First-principles data

We ran r²SCAN+rVV10 on r²SCAN geometries on the recoil ejection of H2O from the surface of amorphous HfO2 with 6.7 OH per nm², then modified (added HF: 6.7 per nm²) (H2O kicked as a whole along the outward surface normal, no covalent bonds to the surface, H outermost, 1.19 nm² cell, 0 K) (remark: not checked against measurements; a learned potential made the glass) and found that its frozen-atom removal energy (to take neutral H2O far away with every atom frozen) is 1.16 eV.